First-principles data

Within WC, Pr2O3 (space group P-3m1) is found to have a net moment of 0.80 μB per atom.
Within rVV10, Ni2AsBr (space group P3m1) (at 4 GPa) is found to have a net moment of 0.25 μB per atom.
FeMn2CSn (space group P4/mmm) (+3% uniaxial strain along [100]) was studied in r2SCAN, where its net moment equals 1.50 μB per atom.
ZnVO3 (space group Cmcm) was studied in r2SCAN, where its net moment equals 0.20 μB per atom.
TiTa2NbCo8 (space group R3m) (-0.8% uniaxial strain along [0001]) was studied in r²SCAN+rVV10, where its net moment equals 0.91 μB per atom.
Within revPBE, TiMnO4 (space group Cmmm) is found to have a net moment of 0.50 μB per atom.
Within AM05, CaAgCoAs2 (space group I-4m2) (-1.5% biaxial strain in the (001) plane) is found to have a net moment of 0.00 μB per atom.
A sheet of Hf2VSe6 was studied in WC, where its net moment equals 0.13 μB per atom.
Within PW91, CoIr (space group P4/mmm) is found to have a net moment of 0.53 μB per atom.
Within r2SCAN, Co3Te4 (space group Fd-3m) (+2% biaxial strain in the (001) plane) is found to have a net moment of 0.16 μB per atom.
Within LDA, SrLi9Co2 (space group P6/mmm) is found to have a net moment of 0.21 μB per atom.
Within PBE, WCrCN (space group I-4m2) (at 6 GPa) is found to have a net moment of 0.46 μB per atom.